First-principles data

According to DFT-PBEsol, MgHgCd2Se4 (P222_1, No. 17) (periodic 2/2 multilayer) has a cell volume per atom of 28 Å3/atom.